Computed values

crystal, space group, system, method, result
ScGeSe3, #36, -, MS-B86bl, density of electronic states g(E) within roughly 0.2 eV on either side of the Fermi level 0.245 states/eV per atom
SrGeH6, #225, -, r²SCAN, stiffness matrix element C44 5.66 GPa; polycrystalline Poisson's ratio ν (Hill average) 0.306; polycrystalline longitudinal sound velocity 4.578 km s⁻¹; transverse elastic wave velocity in the polycrystal 2.419 km s⁻¹; θD from elastic constants 317.6 K
IrPt4Ni3, I4/mmm, -, MACE-MPA-0 (machine-learned potential), E_f -0.03 eV per atom
IrCr2, #63, -, r²SCAN, density of electronic states g(E) within roughly 0.2 eV on either side of the Fermi level 1.145 states/eV per atom
La2Zr2O7 (lanthanum zirconate), #12, (001) in-plane biaxial strain of +1.5%, r²SCAN, average electron effective mass 0.54 m0
HgRb2F6, #225, +1.6% [001] uniaxial strain, PBEsol, volume 18.0 Å^3/atom
AlGa4CuTe8, #111, +1.5% [001] uniaxial strain, HSE06, theoretical lowest direct bandgap 1.092 eV; 50th-percentile optical transition energy 4.774 eV
Mo2PbSrO8, #82, -, HSE06, density 5.679 g/cm^3; mean NN distance 1.906 Å; unit-cell parameter a 5.449 Å; lattice constant c 12.11 Å; average Sr-site bond length (8 nearest neighbors) 2.624 Å
BiInNa2I6, #146, -, MGGAC, theoretical band gap 1.96 eV
SnHgAg2S2Te2, #39, -, HSE06, theoretical band gap 0.76 eV
NdCeMg4Si4, #139, -, MS-PBEl, density of electronic states g(E) within roughly 0.2 eV on either side of the Fermi level 0.706 states/eV per atom; spin polarization near EF 58.44 %; maximum site-projected spin moment 2.851 μ_B
V3Ca4O10, #139, in the Sr4V3O10 lattice, r²SCAN, density of electronic states g(E) within roughly 0.4 eV on either side of the Fermi level 0.316 states/eV per atom; spin polarization near EF 93.43 %; maximum site-projected spin moment 1.042 μ_B